Calculated properties

Within EAM (force field), a (11-20) slab of intermetallic ZrTi2 (space group P-6m2) (11.7 Å thick film) is found to have a surface energy σ of 1.30 J/m^2.
Within PET-MAD-S 1.6 (machine-learned potential), a (100) slab of intermetallic Ag2PdSn (space group Pmmn) (7.0 Å thick film) is found to have a surface energy σ of 0.86 J/m^2.